Crystal, Symmetry, System, Method, Remark, Result
non-crystalline HfO2 with 6.7 F atoms per square nanometre, -, "ligand transfer F* + Ga(NMe2)3 → NMe2* + GaF(NMe2)2, which hands NMe2 to a top Hf atom (originally bonded to 5 F and 1 O), A = 1.19 nm² per surface cell", transition-state theory on rev-vdW-DF2//r2SCAN+rVV10, "r2SCAN+rVV10 missed its lab check on barriers; a higher saddle may lie on the way; a lower path may exist; one patch of a glass that a learned potential made; the products lie above the transition state; the surface is metastable, as it has a lower form", "log10 of the rate constant of crossing the barrier in s⁻¹ (from the adsorbed state, 150 °C) -7.2; log10 of the rate constant of crossing the barrier in s⁻¹ (from the adsorbed state, 250 °C) -3.3; log10 of the rate constant of crossing the barrier in s⁻¹ (from the adsorbed state, 350 °C) -0.6"
amorphous SiO2 slab bearing 4.1 OH per square nanometer of surface, -, "band of the O-H stretch of weakly hydrogen-bonded OH bonded to Si (one mode per cell) at the reacting site after the step O-H* + SiHCl3 → O-SiHCl2* + HCl, A_cell = 1.5 nm²", PBEsol, "not checked against measurements; one small patch, and a learned potential made the glass; the product may have lower forms; rough, from few k-points", "infrared intensity (per cell, summed over both in-plane directions) 1000 km/mol"
pair of neutral Sn and Cs atoms in vacuum, -, lowest of the calculated electronic states, scalar-relativistic r2SCAN, -, highest occupied orbital energy (0.8 Å apart) -3.30 eV; highest occupied orbital energy (0.9 Å apart) -2.61 eV; highest occupied orbital energy (1 Å apart) -2.66 eV; highest occupied orbital energy (1.1 Å apart) -2.91 eV; highest occupied orbital energy (1.2 Å apart) -3.05 eV; highest occupied orbital energy (1.3 Å apart) -3.11 eV
β-Si3N4, "P63/m, #176", "C interstitial defect, charge +1, spin 1/2, about C1 symmetry, nucleus: Si with 4 N at 1.71 to 1.89 Å, 2.74 Å from the atom with the most spin", HSE06, the isotropic part lacks core polarization, principal ²⁹Si hyperfine value (smallest in size) -49.2 MHz; principal ²⁹Si hyperfine value (middle in size) -49.7 MHz; principal ²⁹Si hyperfine value (largest in size) -57.6 MHz
the gas-phase ligand exchange WCl6 + Al(C2H5)3 → W(C2H5)Cl5 + Al(C2H5)2Cl, -, -, PBE0-D3(BJ)//ωB97X-D3(BJ), not checked against measurements, reaction enthalpy at 298 K -75.7 kJ/mol
ion-pair production in the gas phase (e + InBr3(C2H4) → InBr2(C2H4)⁺ + Br⁻ + e), -, -, CCSD(T)//ωB97X-D3(BJ), not checked against measurements, thermochemical threshold energy at 0 K 7.12 eV
electron-attachment-induced fragmentation of vapor-phase PtBr2(CO)2 into PtBr(CO)2⁻ and neutral Br, -, -, ωB97M-V//ωB97X-D3(BJ), not checked against measurements, thermochemical threshold energy at 0 K -0.32 eV
the reaction CH3NC(CH3)NCH2* → CH3NC(CH3)NCH* + H* on Al/Co-terminated CoAl(110), -, -, harmonic transition-state theory on optB88-vdW//rev-vdW-DF2, the same calculation in rev-vdW-DF2 missed its lab check on barriers, "log10 of the forward rate constant in s⁻¹ (200 °C) 12.6; log10 of the forward rate constant in s⁻¹ (300 °C) 13.0; log10 of the forward rate constant in s⁻¹ (400 °C) 13.1; log10 of the backward rate constant in s⁻¹ (300 °C, per site at unit coverages) 7.1; log10 of the reaction probability per collision from the gas (300 °C) 0.0"
gas-phase ion-pair formation e⁻ + C3F8 → i-C3F7⁺ + F⁻ + e⁻, -, parent molecule: octafluoropropane, r2SCAN-D4//ωB97X-D3(BJ), not checked against measurements, thermochemical threshold energy at 0 K 11.56 eV
"one He atom on free-standing monolayer 1H-WSe2 with two Se vacancies, one in each face and as close as they can be", -, TS geometry for crossing the membrane, r2SCAN+rVV10, bonds of the sheet break open, distance from the sheet's mid-plane 0.34 Å; lateral distance from the defect's centre 1.31 Å; Bader charge of He -0.13 e; shortest distance from the guest He to the sheet's W 1.83 Å; widening of the opening (mean in-plane move of the nearest atoms away from the guest) 0.35 Å; largest displacement of an atom of the sheet 0.41 Å
gas-phase reaction e + CaI → Ca⁺ + I + 2e, -, -, r2SCAN-D4//ωB97X-D3(BJ), not checked against measurements, thermochemical threshold energy at 0 K 9.01 eV
AlH2I on Al-terminated θ-CuAl2(001), -, -, detailed balance with unit sticking on r2SCAN+rVV10//rev-vdW-DF2, the same calculation in rev-vdW-DF2 missed its lab check on binding energies, log10 of the desorption rate constant in s⁻¹ (200 °C) -4.6; log10 of the desorption rate constant in s⁻¹ (300 °C) -0.8; log10 of the desorption rate constant in s⁻¹ (400 °C) 1.8
scission of surface-bound Mo(C2H5)Cl3 into surface-bound MoCl3 and C2H5 on Mo(110), -, -, RPBE//rev-vdW-DF2, this method puts whole depositions too far uphill; a bond is so stretched that an adsorbate may be little more than its pieces, reaction energy (each species adsorbed separately) 0.16 eV
hydroxylated α-Al2O3(0001) surface with 15.3 bridging OH groups per nm², -, "adsorbed product of the step O-SiMe2(NMe2)* + H2O → O-SiMe2(OH)* + HNMe2 (earlier: SiMe2(NMe2)2 binds at O-H and loses NMe2 as HNMe2), adsorption density 0.73 nm⁻²", r2SCAN on r2SCAN+rVV10 geometries, the product may have lower forms, shift of the vacuum level by the adsorbate (relative to the adsorbate-free surface) 0.42 eV
NiAl, Pm-3m, "Co migration by the vacancy mechanism, on Ni's site, paired with a vacancy of Ni", PBEsol on r2SCAN geometries, not checked against measurements, solute-vacancy binding energy (positive if they attract) 0.01 eV
Co at the coincidence interface of Mo(110) with β-Si3N4(0001), -, "most stable site, one solute atom per 1.05 nm², matched at 15:2 surface cells, rotated by 19.5°, Si3N4 strained by 3.6% and 1.5%", r2SCAN, "an idealized interface, with no sites tried inside the Si3N4", shortest Co-Si distance from the solute 2.30 Å; shortest Co-Mo distance from the solute 2.48 Å; Bader charge of the Co solute -0.54 e; Hirshfeld magnetic moment of the Co solute 1.23 μB; Voronoi volume of the Co solute 14.6 Å³
SrOs2P2, "I4/mmm, #139", geometry optimized at the r²SCAN level, LAK, -, mean Fermi velocity 5.49 ×10⁵ m/s
the gas-phase dissociative electron attachment e⁻ + InCl(NEtMe) → InCl + NEtMe⁻, -, -, r2SCAN-D4//ωB97X-D3(BJ), not checked against measurements, thermochemical threshold energy at 0 K 0.05 eV
scission of surface-bound Ru(PF2)2(PF3)2 into surface-bound Ru(PF2)(PF3)2 and PF2 on Ru(0001), -, -, r2SCAN+rVV10//rev-vdW-DF2, this method puts whole depositions too far uphill, reaction energy (each species adsorbed separately) 0.21 eV
diamond cubic Si, Fd-3m, "Zn on Si's site next to interstitial H, charge 0, spin 1/2, about C1 symmetry, nucleus: Si with 4 Si at 2.35 to 2.36 Å, 3.76 Å from the atom with the most spin", r2SCAN on HSE06 geometries, probably depends on the cell's size, net spin on the atom (in its Voronoi cell) 0.022 electrons
a free-standing (111) film of 5 cation layers cut from polar orthorhombic (Pca21) ZrO2, -, "polar axis c, with 3 HCl taken up on each face per 46 Å² cell", one-shot HSE06 on r2SCAN+rVV10 orbitals and geometries, not checked against measurements, energy of the crystal that it was cut from relative to the bulk monoclinic (P21/c) phase 62.4 meV per cation
gaseous CdMe, -, -, ωB97M-V//PBE0-D3(BJ), -, ground-state spin multiplicity 2
amorphous In-Ga-Zn oxide (In:Ga:Zn = 10:1:1), -, "O atom (bonded to 3 In; 2.45 Å from the defect) at an O vacancy holding one H (charge -1; as H on metal; the missing O was bonded to 4 In; nearest metals In at 2.2 Å, In at 2.4 Å, In at 2.5 Å, In at 2.6 Å and In at 2.6 Å)", HSE06 on r2SCAN geometries, "such values missed their lab check; a learned potential made the glass; it may ionize in a larger cell; metals trap two of the electrons, and in HSE06 such forms are almost never as stable as charge +1", quadrupole coupling C_Q of ¹⁷O 4.37 MHz
the third transition state in the aqueous cleavage of the Si-O bond of SiF3-OSi(OSiH3)3 (a cluster model of SiO2) by acid hydrolysis with H3O⁺, -, "3 further explicit waters, etchant at 1 mol/L, associative path; at this point: H transfer", B3LYP-D4/C-PCM, -, Si-O distance (bond to the leaving group) 1.838 Å; magnitude of the imaginary frequency 192 cm-1
NiSi, "Pnma, #62", Ru interstitial defect, r2SCAN, not checked against measurements; it pushes an atom of Ni off its site, solution energy (against bulk Ru) 0.58 eV
gaseous ReOBr, -, name: bromooxorhenium, B2GP-PLYP-D3(BJ)//ωB97X-D3(BJ), "the singlet is spin-contaminated, so the true gap is probably about twice this", electronic energy of the singlet relative to the triplet 0.36 eV
CoSi2, "Fm-3m, #225", "substrate-free layer, 1.24 nm thick, parallel to the (100) plane, 9-atomic-layer slab, Si termination on both surfaces, ordered H overlayer adsorbed on the upper one at a coverage of 7.1 atoms/nm², 300 K, current ∥ [001]", PBEsol on rescaled r2SCAN geometries, not checked against measurements, ballistic conductance per width 12.2 G₀/nm; ballistic conductance per cross-sectional area 0.766 ×10¹⁵ S/m²; ratio to the bulk's ballistic conductance per area 0.950; ratio to the bulk's conductivity (at the same constant relaxation time) 0.740; ratio to the clean film's ballistic conductance (along the same crystal direction) 0.824
N2O adsorbed on the hydroxylated (010) surface of β-Ga2O3 bearing 5.8 terminal OH/nm² and 5.8 bridging OH/nm², -, "non-dissociative adsorption, θ = 0.73 nm⁻²", RPBE-D3//r2SCAN+rVV10, not checked against measurements, adsorption energy (negative if bound) -0.25 eV
the reaction IrF6(g) + 3 H2O(g) → Ir(s) + 3/2 O2(g) + 6 HF(g), -, -, CCSD(T) with measured sublimation enthalpies, -, reaction enthalpy at 298 K -0.26 eV
one rhodium atom on an unsupported 1T-phase PtSe2 monolayer with one selenium vacancy on the upper side, -, -, rev-vdW-DF2 on r2SCAN+rVV10 geometries, the same calculation in r2SCAN+rVV10 missed its lab check, energy relative to the free atom (at the transition state for passing through) -2.99 eV; energy relative to an adatom on the pristine sheet (at the transition state for passing through) 0.35 eV
gaseous CoO, -, name: cobalt monoxide, CCSD(T)//ωB97X-D3(BJ), not checked against measurements; a ground state's spin is unsure, adiabatic electron affinity 1.56 eV; anion vertical detachment energy 1.69 eV
aqueous-phase Si–N bond breaking by HF in silicon nitride modeled by the Si(NH2)3-NH2 cluster, -, "3 additional explicit H₂O, etchant at 1 mol L⁻¹, alternative pathway (associative) rather than the lowest found", DLPNO-CCSD(T)/CBS//B3LYP-D4 plus ωB97M-V/SMD solvation, this method missed its lab check; ωB97M-V's Si-N barriers are far below those from measured etch rates, Gibbs energy barrier at 25 °C (largest rise from the reactants or any minimum reached first) 17.4 kJ/mol